Relaxed structures from a DFT study of the reaction O-H* + O-ZnMe* → (O)2Zn* + CH4 (later ligand exchange; following O-H* + ZnMe2 → O-ZnMe* + CH4; the grafted Zn is bonded to one O and one OH of the surface) on hydroxylated wurtzite ZnO(0001), with 5.6 bridging OH per nm²

They can include metastable forms, forms that only their symmetry keeps from distorting, and reference structures, such as a clean host or a free molecule. Many lattices were held, and may come from another functional. Learned potentials proposed many of the starting structures, and made any amorphous part.

A slab (1 C, 14 H, 54 O and 49 Zn atoms), relaxed in r2SCAN+rVV10 with the first 54 atoms held:
118
Lattice="11.174 0 0 -5.587 9.677 0 0 0 27.5" pbc="T T F"
H 0.863 1.576 6
H 6.45 1.576 6
H 0.863 4.802 6
H 6.45 4.801 6
H 0.863 8.027 6
H 6.45 8.027 6
O 0.86 1.577 6.964
O 6.447 1.577 6.964
O 3.672 3.197 6.997
O 9.259 3.197 6.997
O 0.86 4.803 6.964
O 6.447 4.803 6.964
O -1.915 6.423 6.997
O 3.672 6.423 6.997
O 0.86 8.028 6.964
O 6.447 8.029 6.964
O -1.915 9.648 6.997
O 3.672 9.649 6.997
Zn 4.475 1.585 7.592
Zn 10.062 1.585 7.592
Zn 1.898 3.19 7.625
Zn 7.486 3.19 7.625
Zn -1.112 4.81 7.592
Zn 4.475 4.81 7.592
Zn -3.689 6.416 7.625
Zn 1.899 6.416 7.625
Zn -1.112 8.036 7.592
Zn 4.475 8.036 7.592
Zn -3.689 9.642 7.625
Zn 1.898 9.642 7.625
O 4.606 1.587 9.586
O 10.193 1.587 9.586
O 1.751 3.179 9.559
O 7.339 3.179 9.559
O -0.981 4.812 9.586
O 4.606 4.812 9.586
O 1.752 6.405 9.559
O 7.339 6.405 9.559
O -0.981 8.038 9.586
O 4.606 8.038 9.586
O -3.836 9.63 9.559
O 1.751 9.63 9.559
Zn 3.638 3.2 10.166
Zn 9.225 3.2 10.166
Zn -1.949 6.425 10.166
Zn 3.638 6.425 10.166
Zn -1.949 9.651 10.166
Zn 3.638 9.651 10.166
Zn 0.864 1.565 10.272
Zn 6.451 1.565 10.272
Zn 0.864 4.791 10.272
Zn 6.451 4.79 10.272
Zn 0.864 8.016 10.272
Zn 6.451 8.016 10.272
O 3.602 3.188 12.123
O 9.179 3.213 12.147
O -2.018 6.409 12.118
O 3.563 6.418 12.148
O -1.992 9.634 12.125
O 3.616 9.655 12.127
O 0.893 1.552 12.226
O 6.484 1.597 12.221
O 6.456 4.785 12.23
O 0.905 8.035 12.241
O 6.462 8.033 12.226
O 0.878 4.803 12.262
Zn 4.571 1.569 12.683
Zn 10.155 1.599 12.697
Zn -1.047 4.83 12.742
Zn 4.551 4.808 12.707
Zn -1.03 8.012 12.67
Zn 4.555 8.026 12.703
Zn 1.799 3.16 12.907
Zn 7.349 6.409 12.935
Zn 1.81 9.675 12.917
Zn 7.372 3.196 12.994
Zn 1.769 6.421 12.989
Zn -3.787 9.624 12.971
O 4.555 1.536 14.603
O 10.166 1.641 14.629
O 4.477 4.802 14.637
O -1.023 7.941 14.584
O 4.501 8.029 14.634
O -1.056 4.894 14.691
O 7.459 0.05 14.908
O 1.836 3.116 14.914
O 7.29 6.396 14.907
O 7.396 3.201 15.002
O -3.743 9.596 14.97
O 1.719 6.425 15.092
Zn 9.351 0.013 15.317
Zn 3.743 3.138 15.317
Zn -1.813 9.578 15.341
Zn -1.861 3.235 15.353
Zn 0.744 4.689 15.42
Zn 3.693 6.423 15.369
Zn -1.994 6.466 15.402
Zn 0.73 8.178 15.439
Zn 0.728 1.536 15.573
Zn 6.251 1.539 15.646
Zn 6.237 4.792 15.583
Zn 6.264 8.008 15.581
O 5.28 3.138 16.713
O -0.225 3.294 16.699
O 5.266 6.406 16.73
O -0.232 9.5 16.671
O 5.328 9.671 16.695
O -1.608 6.932 17.277
H 10.797 0.016 17.65
H 5.136 3.072 17.662
H -0.308 3.407 17.651
H 5.15 6.405 17.685
H -2.052 6.387 17.934
Zn -0.96 8.667 18.161
C -1.408 8.725 20.047
H -2.425 9.107 20.185
H -1.373 7.722 20.484
H -0.735 9.365 20.623

A slab (1 C, 14 H, 54 O and 49 Zn atoms), relaxed in r2SCAN+rVV10 with the first 54 atoms held:
118
Lattice="11.174 0 0 -5.587 9.677 0 0 0 27.5" pbc="T T F"
H 0.863 1.576 6
H 6.45 1.576 6
H 0.863 4.802 6
H 6.45 4.801 6
H 0.863 8.027 6
H 6.45 8.027 6
O 0.86 1.577 6.964
O 6.447 1.577 6.964
O 3.672 3.197 6.997
O 9.259 3.197 6.997
O 0.86 4.803 6.964
O 6.447 4.803 6.964
O -1.915 6.423 6.997
O 3.672 6.423 6.997
O 0.86 8.028 6.964
O 6.447 8.029 6.964
O -1.915 9.648 6.997
O 3.672 9.649 6.997
Zn 4.475 1.585 7.592
Zn 10.062 1.585 7.592
Zn 1.898 3.19 7.625
Zn 7.486 3.19 7.625
Zn -1.112 4.81 7.592
Zn 4.475 4.81 7.592
Zn -3.689 6.416 7.625
Zn 1.899 6.416 7.625
Zn -1.112 8.036 7.592
Zn 4.475 8.036 7.592
Zn -3.689 9.642 7.625
Zn 1.898 9.642 7.625
O 4.606 1.587 9.586
O 10.193 1.587 9.586
O 1.751 3.179 9.559
O 7.339 3.179 9.559
O -0.981 4.812 9.586
O 4.606 4.812 9.586
O 1.752 6.405 9.559
O 7.339 6.405 9.559
O -0.981 8.038 9.586
O 4.606 8.038 9.586
O -3.836 9.63 9.559
O 1.751 9.63 9.559
Zn 3.638 3.2 10.166
Zn 9.225 3.2 10.166
Zn -1.949 6.425 10.166
Zn 3.638 6.425 10.166
Zn -1.949 9.651 10.166
Zn 3.638 9.651 10.166
Zn 0.864 1.565 10.272
Zn 6.451 1.565 10.272
Zn 0.864 4.791 10.272
Zn 6.451 4.79 10.272
Zn 0.864 8.016 10.272
Zn 6.451 8.016 10.272
O 3.617 3.182 12.126
O 9.181 3.207 12.125
O -2.019 6.431 12.119
O 3.562 6.42 12.147
O -1.995 9.625 12.147
O 3.604 9.651 12.123
O 0.897 1.558 12.221
O 6.482 1.603 12.226
O 0.903 4.797 12.241
O 6.461 4.802 12.226
O 6.458 8.047 12.23
O 0.879 8.03 12.262
Zn 4.569 1.562 12.697
Zn 10.157 1.595 12.682
Zn -1.032 4.83 12.671
Zn 4.554 4.812 12.703
Zn -1.045 8.009 12.742
Zn 4.553 8.029 12.704
Zn 1.81 3.158 12.916
Zn 7.349 6.425 12.94
Zn 1.803 9.674 12.908
Zn 7.384 3.213 12.971
Zn 1.768 6.412 12.988
Zn -3.801 9.637 12.995
O 4.579 1.521 14.629
O 10.14 1.624 14.603
O 4.501 4.811 14.634
O -1.023 4.898 14.586
O 4.477 8.035 14.635
O -1.056 7.944 14.692
O 7.423 0.044 14.913
O 1.873 3.112 14.906
O 7.29 6.444 14.912
O 7.429 3.242 14.97
O -3.778 9.638 15.002
O 1.719 6.413 15.09
Zn 9.331 0.021 15.315
Zn 3.764 3.15 15.317
Zn -1.815 3.261 15.337
Zn 0.732 4.659 15.438
Zn -1.991 6.373 15.408
Zn 3.691 6.417 15.368
Zn 0.745 8.15 15.42
Zn -1.861 9.604 15.353
Zn 0.663 1.625 15.646
Zn 6.316 1.628 15.572
Zn 6.261 4.833 15.587
Zn 6.235 8.049 15.583
O 10.866 0.019 16.712
O 5.326 3.171 16.696
O -0.229 3.333 16.667
O 5.262 6.433 16.732
O -0.225 9.547 16.7
O -1.617 5.889 17.282
H 10.723 0.074 17.662
H 5.208 3.147 17.651
H 5.146 6.431 17.687
H -0.305 9.437 17.652
H -2.058 6.435 17.941
Zn -0.962 4.155 18.161
C -1.405 4.081 20.046
H 8.696 3.905 20.177
H -1.167 5.031 20.535
H -0.871 3.288 20.575

A slab (1 C, 14 H, 54 O and 49 Zn atoms), relaxed in r2SCAN+rVV10 with the first 54 atoms held:
118
Lattice="11.174 0 0 -5.587 9.677 0 0 0 27.5" pbc="T T F"
H 0.863 1.576 6
H 6.45 1.576 6
H 0.863 4.802 6
H 6.45 4.801 6
H 0.863 8.027 6
H 6.45 8.027 6
O 0.86 1.577 6.964
O 6.447 1.577 6.964
O 3.672 3.197 6.997
O 9.259 3.197 6.997
O 0.86 4.803 6.964
O 6.447 4.803 6.964
O -1.915 6.423 6.997
O 3.672 6.423 6.997
O 0.86 8.028 6.964
O 6.447 8.029 6.964
O -1.915 9.648 6.997
O 3.672 9.649 6.997
Zn 4.475 1.585 7.592
Zn 10.062 1.585 7.592
Zn 1.898 3.19 7.625
Zn 7.486 3.19 7.625
Zn -1.112 4.81 7.592
Zn 4.475 4.81 7.592
Zn -3.689 6.416 7.625
Zn 1.899 6.416 7.625
Zn -1.112 8.036 7.592
Zn 4.475 8.036 7.592
Zn -3.689 9.642 7.625
Zn 1.898 9.642 7.625
O 4.606 1.587 9.586
O 10.193 1.587 9.586
O 1.751 3.179 9.559
O 7.339 3.179 9.559
O -0.981 4.812 9.586
O 4.606 4.812 9.586
O 1.752 6.405 9.559
O 7.339 6.405 9.559
O -0.981 8.038 9.586
O 4.606 8.038 9.586
O -3.836 9.63 9.559
O 1.751 9.63 9.559
Zn 3.638 3.2 10.166
Zn 9.225 3.2 10.166
Zn -1.949 6.425 10.166
Zn 3.638 6.425 10.166
Zn -1.949 9.651 10.166
Zn 3.638 9.651 10.166
Zn 0.864 1.565 10.272
Zn 6.451 1.565 10.272
Zn 0.864 4.791 10.272
Zn 6.451 4.79 10.272
Zn 0.864 8.016 10.272
Zn 6.451 8.016 10.272
O 3.603 3.185 12.123
O 9.178 3.21 12.147
O -2.018 6.405 12.118
O 3.562 6.415 12.147
O -1.993 9.629 12.125
O 3.616 9.654 12.127
O 0.893 1.549 12.226
O 6.483 1.593 12.221
O 6.456 4.781 12.23
O 0.904 8.031 12.241
O 6.46 8.027 12.226
O 0.879 4.798 12.262
Zn 4.57 1.565 12.682
Zn 10.155 1.597 12.698
Zn -1.045 4.826 12.74
Zn 4.551 4.806 12.706
Zn -1.031 8.008 12.67
Zn 4.554 8.024 12.703
Zn 1.802 3.155 12.909
Zn 7.348 6.405 12.937
Zn 1.809 9.671 12.918
Zn 7.372 3.192 12.995
Zn 1.768 6.417 12.989
Zn -3.789 9.618 12.97
O 4.552 1.529 14.603
O 10.164 1.635 14.63
O 4.475 4.795 14.637
O -1.024 7.933 14.584
O 4.499 8.021 14.634
O -1.058 4.887 14.69
O 7.457 0.042 14.908
O 1.835 3.109 14.915
O 7.287 6.387 14.908
O 7.393 3.194 15.002
O -3.746 9.588 14.968
O 1.717 6.417 15.092
Zn 9.349 0.005 15.317
Zn 3.742 3.131 15.317
Zn -1.815 9.57 15.338
Zn -1.864 3.229 15.353
Zn 0.742 4.681 15.421
Zn 3.69 6.414 15.368
Zn -1.995 6.458 15.401
Zn 0.729 8.171 15.44
Zn 0.727 1.527 15.572
Zn 6.249 1.53 15.647
Zn 6.234 4.783 15.584
Zn 6.261 7.999 15.583
O 5.278 3.131 16.713
O -0.226 3.288 16.7
O 5.263 6.397 16.731
O -0.233 9.493 16.671
O 5.327 9.66 16.695
O -1.622 6.931 17.278
H 10.798 0.006 17.65
H 5.132 3.066 17.663
H -0.307 3.405 17.652
H 5.145 6.398 17.686
H -2.08 6.395 17.933
Zn -0.975 8.666 18.159
C -1.422 8.759 20.044
H -2.25 9.456 20.214
H -1.73 7.78 20.423
H -0.579 9.103 20.648

A slab (1 C, 14 H, 54 O and 49 Zn atoms), relaxed in r2SCAN+rVV10 with the first 54 atoms held:
118
Lattice="11.174 0 0 -5.587 9.677 0 0 0 27.5" pbc="T T F"
H 0.863 1.576 6
H 6.45 1.576 6
H 0.863 4.802 6
H 6.45 4.802 6
H 0.863 8.027 6
H 6.45 8.027 6
O 0.86 1.577 6.964
O 6.447 1.577 6.964
O 3.672 3.197 6.997
O 9.259 3.197 6.997
O 0.86 4.803 6.964
O 6.447 4.803 6.964
O -1.915 6.423 6.997
O 3.672 6.423 6.997
O 0.86 8.029 6.964
O 6.447 8.029 6.964
O -1.915 9.648 6.997
O 3.672 9.649 6.997
Zn 4.475 1.585 7.592
Zn 10.062 1.585 7.592
Zn 1.898 3.19 7.626
Zn 7.486 3.19 7.626
Zn -1.112 4.81 7.592
Zn 4.475 4.81 7.592
Zn -3.688 6.416 7.626
Zn 1.899 6.416 7.626
Zn -1.112 8.036 7.592
Zn 4.475 8.036 7.592
Zn -3.688 9.642 7.626
Zn 1.898 9.642 7.626
O 4.606 1.587 9.586
O 10.193 1.587 9.586
O 1.752 3.179 9.559
O 7.339 3.179 9.559
O -0.981 4.812 9.586
O 4.606 4.812 9.586
O 1.752 6.405 9.559
O 7.339 6.405 9.559
O -0.981 8.038 9.586
O 4.606 8.038 9.586
O -3.835 9.631 9.559
O 1.752 9.631 9.559
Zn 3.638 3.2 10.166
Zn 9.225 3.2 10.166
Zn -1.949 6.425 10.166
Zn 3.638 6.425 10.166
Zn -1.949 9.651 10.166
Zn 3.638 9.651 10.166
Zn 0.864 1.565 10.272
Zn 6.451 1.565 10.272
Zn 0.864 4.791 10.272
Zn 6.451 4.791 10.272
Zn 0.864 8.016 10.272
Zn 6.451 8.016 10.272
O 3.56 3.193 12.147
O 9.152 3.184 12.118
O -1.995 6.408 12.124
O 3.615 6.432 12.127
O -1.985 9.638 12.123
O 3.591 9.665 12.146
O 6.457 1.557 12.23
O 0.9 4.809 12.241
O 6.46 4.801 12.227
O 0.895 8.048 12.22
O 6.483 8.003 12.226
O 0.876 1.579 12.261
Zn 4.551 1.584 12.704
Zn 10.125 1.606 12.739
Zn -1.036 4.786 12.671
Zn 4.552 4.801 12.702
Zn -1.018 8.017 12.683
Zn 4.57 8.053 12.695
Zn 7.347 3.178 12.941
Zn 1.805 6.449 12.917
Zn -3.789 9.615 12.907
Zn 1.766 3.197 12.99
Zn 7.385 6.391 12.969
Zn 1.785 9.643 12.994
O 4.476 1.584 14.635
O -1.025 4.718 14.585
O 4.497 4.807 14.633
O -1.026 7.994 14.603
O 4.583 8.097 14.628
O 10.118 1.671 14.687
O 7.291 3.173 14.914
O 1.872 6.502 14.907
O -3.75 9.574 14.913
O 7.435 6.371 14.967
O 1.811 9.655 15.001
O 1.717 3.201 15.091
Zn -1.807 6.359 15.338
Zn 3.764 6.471 15.313
Zn -1.842 9.594 15.311
Zn 9.315 0.013 15.352
Zn 0.741 1.469 15.427
Zn 3.686 3.201 15.37
Zn 9.182 3.242 15.405
Zn 0.729 4.951 15.445
Zn 6.232 1.57 15.585
Zn 6.256 4.787 15.581
Zn 0.674 7.997 15.644
Zn 6.325 7.989 15.565
O 10.951 0.078 16.701
O 5.259 3.187 16.73
O -0.23 6.279 16.67
O 5.334 6.449 16.692
O -0.303 9.599 16.71
O -1.537 3.676 17.275
H 5.229 6.469 17.648
H 10.873 0.188 17.654
H 5.145 3.192 17.686
H -0.446 9.542 17.66
H 9.239 3.103 17.938
Zn -0.951 5.435 18.157
C -1.41 5.493 20.038
H -2.486 5.34 20.169
H -1.147 6.443 20.51
H -0.898 4.696 20.586

A slab (1 C, 14 H, 54 O and 49 Zn atoms), relaxed in r2SCAN+rVV10 with the first 54 atoms held:
118
Lattice="11.174 0 0 -5.587 9.677 0 0 0 27.5" pbc="T T F"
H 0.863 1.576 6
H 6.45 1.576 6
H 0.863 4.802 6
H 6.45 4.802 6
H 0.863 8.027 6
H 6.45 8.027 6
O 0.86 1.577 6.964
O 6.447 1.577 6.964
O 3.672 3.197 6.997
O 9.259 3.197 6.997
O 0.86 4.803 6.964
O 6.447 4.803 6.964
O -1.915 6.423 6.997
O 3.672 6.423 6.997
O 0.86 8.028 6.964
O 6.447 8.029 6.964
O -1.915 9.648 6.997
O 3.672 9.648 6.997
Zn 4.475 1.585 7.592
Zn 10.062 1.585 7.592
Zn 1.898 3.19 7.626
Zn 7.486 3.19 7.626
Zn -1.112 4.81 7.592
Zn 4.475 4.81 7.592
Zn -3.688 6.416 7.626
Zn 1.898 6.416 7.626
Zn -1.112 8.036 7.592
Zn 4.475 8.036 7.592
Zn -3.688 9.642 7.626
Zn 1.898 9.642 7.626
O 4.606 1.587 9.586
O 10.193 1.587 9.586
O 1.752 3.179 9.559
O 7.339 3.179 9.559
O -0.981 4.812 9.586
O 4.606 4.812 9.586
O 1.752 6.405 9.559
O 7.339 6.405 9.559
O -0.981 8.038 9.586
O 4.606 8.038 9.586
O -3.836 9.63 9.559
O 1.752 9.63 9.559
Zn 3.638 3.2 10.166
Zn 9.225 3.2 10.166
Zn -1.949 6.425 10.166
Zn 3.638 6.425 10.166
Zn -1.949 9.651 10.166
Zn 3.638 9.651 10.166
Zn 0.864 1.565 10.272
Zn 6.451 1.565 10.272
Zn 0.864 4.791 10.272
Zn 6.451 4.79 10.272
Zn 0.864 8.016 10.272
Zn 6.451 8.016 10.272
O 3.601 3.186 12.123
O 9.178 3.213 12.147
O -2.019 6.407 12.118
O 3.562 6.416 12.147
O -1.993 9.632 12.125
O 3.616 9.655 12.126
O 0.893 1.551 12.226
O 6.483 1.597 12.221
O 6.456 4.784 12.229
O 0.903 8.034 12.241
O 6.461 8.03 12.226
O 0.876 4.801 12.262
Zn 4.57 1.567 12.683
Zn 10.154 1.599 12.696
Zn -1.048 4.829 12.745
Zn 4.551 4.807 12.705
Zn -1.032 8.009 12.671
Zn 4.555 8.024 12.703
Zn 1.799 3.159 12.908
Zn 7.348 6.408 12.938
Zn 1.809 9.674 12.915
Zn 7.371 3.195 12.995
Zn 1.767 6.42 12.988
Zn -3.788 9.621 12.969
O 4.552 1.534 14.603
O 10.165 1.639 14.629
O 4.475 4.8 14.635
O -1.023 7.936 14.586
O 4.5 8.026 14.633
O -1.058 4.893 14.695
O 7.457 0.045 14.905
O 1.835 3.113 14.914
O 7.288 6.392 14.909
O 7.394 3.198 15.002
O -3.743 9.592 14.968
O 1.718 6.421 15.09
Zn 9.348 0.01 15.313
Zn 3.742 3.137 15.314
Zn -1.813 9.574 15.34
Zn -1.863 3.232 15.354
Zn 0.743 4.685 15.422
Zn 3.69 6.419 15.367
Zn -1.995 6.463 15.408
Zn 0.731 8.174 15.439
Zn 0.729 1.529 15.57
Zn 6.25 1.537 15.646
Zn 6.235 4.79 15.583
Zn 6.262 8.005 15.584
O 5.28 3.138 16.712
O -0.226 3.29 16.7
O 5.263 6.404 16.73
O -0.231 9.502 16.668
O 5.329 9.667 16.693
O -1.626 6.949 17.283
H 10.802 0.014 17.648
H 5.139 3.078 17.662
H -0.306 3.4 17.653
H 5.146 6.403 17.685
H -2.062 6.401 17.942
Zn -0.935 8.666 18.169
C -1.325 8.713 20.066
H -2.407 8.74 20.229
H -0.943 7.812 20.557
H -0.889 9.579 20.569

A slab (1 C, 14 H, 54 O and 49 Zn atoms), relaxed in r2SCAN+rVV10 with the first 54 atoms held:
118
Lattice="11.174 0 0 -5.587 9.677 0 0 0 27.5" pbc="T T F"
H 0.863 1.576 6
H 6.45 1.576 6
H 0.863 4.802 6
H 6.45 4.802 6
H 0.863 8.027 6
H 6.45 8.027 6
O 0.86 1.577 6.964
O 6.447 1.577 6.964
O 3.672 3.197 6.997
O 9.259 3.197 6.997
O 0.86 4.803 6.964
O 6.447 4.803 6.964
O -1.915 6.423 6.997
O 3.672 6.423 6.997
O 0.86 8.028 6.964
O 6.447 8.029 6.964
O -1.915 9.648 6.997
O 3.672 9.648 6.997
Zn 4.475 1.585 7.592
Zn 10.062 1.585 7.592
Zn 1.898 3.19 7.626
Zn 7.486 3.19 7.626
Zn -1.112 4.81 7.592
Zn 4.475 4.81 7.592
Zn -3.688 6.416 7.626
Zn 1.898 6.416 7.626
Zn -1.112 8.036 7.592
Zn 4.475 8.036 7.592
Zn -3.688 9.642 7.626
Zn 1.898 9.642 7.626
O 4.606 1.587 9.586
O 10.193 1.587 9.586
O 1.752 3.179 9.559
O 7.339 3.179 9.559
O -0.981 4.812 9.586
O 4.606 4.812 9.586
O 1.752 6.405 9.559
O 7.339 6.405 9.559
O -0.981 8.038 9.586
O 4.606 8.038 9.586
O -3.836 9.63 9.559
O 1.752 9.63 9.559
Zn 3.638 3.2 10.166
Zn 9.225 3.2 10.166
Zn -1.949 6.425 10.166
Zn 3.638 6.425 10.166
Zn -1.949 9.651 10.166
Zn 3.638 9.651 10.166
Zn 0.864 1.565 10.272
Zn 6.451 1.565 10.272
Zn 0.864 4.791 10.272
Zn 6.451 4.79 10.272
Zn 0.864 8.016 10.272
Zn 6.451 8.016 10.272
O 3.596 3.178 12.12
O -1.999 6.444 12.119
O -1.971 9.657 12.118
O 3.672 9.657 12.129
O 0.87 1.546 12.196
O 6.501 1.589 12.229
O 9.173 3.208 12.178
O 0.836 4.844 12.236
O 3.575 6.378 12.172
O 0.899 8.02 12.235
O 6.451 8.025 12.205
O 6.438 4.773 12.268
Zn 4.58 1.577 12.708
Zn -1.029 8.047 12.725
Zn 4.558 8.002 12.717
Zn 10.174 1.609 12.783
Zn 1.751 3.18 12.819
Zn -1.07 4.845 12.762
Zn 4.527 4.765 12.784
Zn 1.849 9.639 12.846
Zn 7.364 6.427 12.886
Zn -3.788 9.63 12.921
Zn 7.372 3.182 13.007
Zn 1.768 6.416 12.996
O 4.663 1.627 14.632
O -1.007 8.076 14.643
O -0.949 1.658 14.727
O 1.674 3.206 14.747
O -1.147 4.958 14.711
O 4.524 7.932 14.654
O 4.452 4.638 14.762
O 2.001 9.648 14.811
O 7.322 6.443 14.855
O -3.739 9.573 14.856
O 7.352 3.189 15.124
O 1.729 6.425 15.096
Zn 3.51 3.02 15.339
Zn 3.873 9.654 15.315
Zn 3.748 0.056 15.445
Zn -1.829 3.249 15.418
Zn 0.681 4.732 15.416
Zn 6.297 4.879 15.425
Zn 3.702 6.343 15.41
Zn -1.973 6.582 15.43
Zn 6.405 1.409 15.481
Zn 6.318 8.046 15.526
Zn 0.783 8.186 15.45
Zn 0.892 1.537 15.704
O 2.794 1.688 16.727
O 5.318 6.236 16.736
O 0.009 9.599 16.672
O 5.41 9.58 16.702
O -0.25 3.438 16.764
O -1.754 7.245 17.279
H 2.888 1.764 17.683
H -0.363 3.654 17.695
H 5.238 6.156 17.692
H 5.29 9.511 17.654
H -2.316 6.819 17.934
Zn -1.05 9.022 18.084
H -2.931 9.32 19.747
C -1.84 9.385 19.817
H 4 0.702 20.196
H -1.515 8.655 20.565

A slab (1 C, 14 H, 54 O and 49 Zn atoms), relaxed in r2SCAN+rVV10 with the first 54 atoms held:
118
Lattice="11.174 0 0 -5.587 9.677 0 0 0 27.5" pbc="T T F"
H 0.863 1.576 6
H 6.45 1.576 6
H 0.863 4.802 6
H 6.45 4.802 6
H 0.863 8.027 6
H 6.45 8.027 6
O 0.86 1.577 6.964
O 6.447 1.577 6.964
O 3.672 3.197 6.997
O 9.259 3.197 6.997
O 0.86 4.803 6.964
O 6.447 4.803 6.964
O -1.915 6.423 6.997
O 3.672 6.423 6.997
O 0.86 8.028 6.964
O 6.447 8.029 6.964
O -1.915 9.648 6.997
O 3.672 9.648 6.997
Zn 4.475 1.585 7.592
Zn 10.062 1.585 7.592
Zn 1.898 3.19 7.626
Zn 7.486 3.19 7.626
Zn -1.112 4.81 7.592
Zn 4.475 4.81 7.592
Zn -3.688 6.416 7.626
Zn 1.898 6.416 7.626
Zn -1.112 8.036 7.592
Zn 4.475 8.036 7.592
Zn -3.688 9.642 7.626
Zn 1.898 9.642 7.626
O 4.606 1.587 9.586
O 10.193 1.587 9.586
O 1.752 3.179 9.559
O 7.339 3.179 9.559
O -0.981 4.812 9.586
O 4.606 4.812 9.586
O 1.752 6.405 9.559
O 7.339 6.405 9.559
O -0.981 8.038 9.586
O 4.606 8.038 9.586
O -3.836 9.63 9.559
O 1.752 9.63 9.559
Zn 3.638 3.2 10.166
Zn 9.225 3.2 10.166
Zn -1.949 6.425 10.166
Zn 3.638 6.425 10.166
Zn -1.949 9.651 10.166
Zn 3.638 9.651 10.166
Zn 0.864 1.565 10.272
Zn 6.451 1.565 10.272
Zn 0.864 4.791 10.272
Zn 6.451 4.79 10.272
Zn 0.864 8.016 10.272
Zn 6.451 8.016 10.272
O 3.582 3.178 12.121
O -1.992 6.461 12.132
O -1.968 9.658 12.136
O 3.703 9.665 12.128
O 0.851 1.607 12.184
O 6.542 1.597 12.205
O 9.182 3.233 12.19
O 3.565 6.352 12.18
O 0.912 8.018 12.229
O 6.412 7.963 12.181
O 0.839 4.838 12.257
O 6.426 4.757 12.276
Zn 4.627 1.613 12.646
Zn -0.994 8.04 12.735
Zn 4.525 7.985 12.729
Zn -3.877 9.62 12.736
Zn 10.165 1.63 12.821
Zn 4.518 4.746 12.83
Zn -1.062 4.861 12.802
Zn 1.864 9.642 12.832
Zn 1.763 3.192 12.896
Zn 7.363 6.403 12.889
Zn 7.386 3.183 13.037
Zn 1.766 6.417 13.025
O 4.776 1.595 14.565
O 4.492 7.894 14.665
O -0.95 8.164 14.681
O -3.916 9.519 14.654
O -0.916 1.701 14.764
O 1.722 3.185 14.842
O 4.437 4.566 14.813
O -1.14 5.046 14.761
O 2.062 9.654 14.761
Zn 3.545 0.115 14.936
O 7.328 6.419 14.86
O 7.384 3.194 15.132
O 1.717 6.441 15.122
Zn 3.919 9.667 15.294
Zn 6.294 4.849 15.438
Zn 3.686 6.293 15.419
Zn -1.986 6.692 15.443
Zn 6.482 1.393 15.545
Zn 3.572 2.881 15.459
Zn -1.801 3.295 15.457
Zn 0.697 4.732 15.461
Zn 6.287 7.994 15.509
Zn 0.852 8.267 15.552
Zn 0.982 1.468 15.713
O 2.968 1.355 16.654
O 5.33 6.211 16.748
O 5.476 9.558 16.682
O -0.28 3.531 16.827
O 5.996 0.005 16.896
O -2.112 7.766 17.181
Zn -1.423 9.67 17.308
H 5.336 9.523 17.633
H -0.431 3.821 17.732
H 5.23 6.099 17.699
H -2.841 7.53 17.765
H 3.438 0.519 19.469
H -0.438 9.595 19.452
C 4.233 0.024 20.041
H -1.693 8.716 20.359
H 4.452 0.649 20.906

A slab (10 H, 54 O and 49 Zn atoms), relaxed in r2SCAN+rVV10 with the first 54 atoms held:
113
Lattice="11.174 0 0 -5.587 9.677 0 0 0 27.5" pbc="T T F"
H 0.863 1.576 6
H 6.45 1.576 6
H 0.863 4.802 6
H 6.45 4.802 6
H 0.863 8.027 6
H 6.45 8.027 6
O 0.86 1.577 6.964
O 6.447 1.577 6.964
O 3.672 3.197 6.997
O 9.259 3.197 6.997
O 0.86 4.803 6.964
O 6.447 4.803 6.964
O -1.915 6.423 6.997
O 3.672 6.423 6.997
O 0.86 8.028 6.964
O 6.447 8.029 6.964
O -1.915 9.648 6.997
O 3.672 9.648 6.997
Zn 4.475 1.585 7.592
Zn 10.062 1.585 7.592
Zn 1.898 3.19 7.626
Zn 7.486 3.19 7.626
Zn -1.112 4.81 7.592
Zn 4.475 4.81 7.592
Zn -3.688 6.416 7.626
Zn 1.898 6.416 7.626
Zn -1.112 8.036 7.592
Zn 4.475 8.036 7.592
Zn -3.688 9.642 7.626
Zn 1.898 9.642 7.626
O 4.606 1.587 9.586
O 10.193 1.587 9.586
O 1.752 3.179 9.559
O 7.339 3.179 9.559
O -0.981 4.812 9.586
O 4.606 4.812 9.586
O 1.752 6.405 9.559
O 7.339 6.405 9.559
O -0.981 8.038 9.586
O 4.606 8.038 9.586
O -3.836 9.63 9.559
O 1.752 9.63 9.559
Zn 3.638 3.2 10.166
Zn 9.225 3.2 10.166
Zn -1.949 6.425 10.166
Zn 3.638 6.425 10.166
Zn -1.949 9.651 10.166
Zn 3.638 9.651 10.166
Zn 0.864 1.565 10.272
Zn 6.451 1.565 10.272
Zn 0.864 4.791 10.272
Zn 6.451 4.79 10.272
Zn 0.864 8.016 10.272
Zn 6.451 8.016 10.272
O 3.591 3.174 12.14
O 9.183 3.202 12.12
O -2.028 6.425 12.1
O -1.967 9.622 12.13
O 3.613 9.673 12.14
O 0.895 1.55 12.242
O 6.479 1.609 12.233
O 0.907 4.795 12.242
O 6.441 4.788 12.22
O 3.564 6.42 12.151
O 6.442 8.03 12.217
O 0.898 8.037 12.258
Zn 4.566 1.566 12.706
Zn 10.155 1.617 12.726
Zn -1.034 4.831 12.661
Zn 4.541 4.803 12.715
Zn -1.035 7.992 12.724
Zn 4.542 8.033 12.715
Zn 7.391 0.004 12.91
Zn 1.788 3.165 12.945
Zn 7.347 6.41 12.918
Zn -3.771 9.598 12.932
Zn 7.395 3.223 12.969
Zn 1.766 6.411 12.997
O 4.571 1.509 14.646
O 4.451 4.781 14.649
O -1.033 4.898 14.556
O -1.041 7.88 14.645
O 10.17 1.689 14.672
O 4.466 8.055 14.651
O 7.428 0.093 14.939
O 7.254 6.4 14.866
O -3.705 9.536 14.925
O 1.799 3.094 14.985
O 7.447 3.27 14.959
O 1.718 6.425 15.085
Zn 9.35 0.052 15.331
Zn 3.724 3.122 15.347
Zn 0.787 1.436 15.45
Zn -1.812 3.315 15.437
Zn -2.047 6.312 15.438
Zn 3.679 6.419 15.376
Zn 0.754 8.187 15.411
Zn -1.785 9.554 15.372
Zn 6.337 1.684 15.52
Zn 0.686 4.711 15.498
Zn 6.231 4.819 15.589
Zn 6.251 7.988 15.579
O 10.972 0.031 16.67
O 5.33 3.125 16.684
O 5.254 6.414 16.714
O -0.322 9.313 16.846
O -0.442 3.727 16.87
H -0.85 4.463 17.374
O -1.785 6.212 17.369
Zn -1.044 7.796 17.466
H 10.895 0.152 17.621
H 5.254 3.024 17.638
H 5.19 6.411 17.674
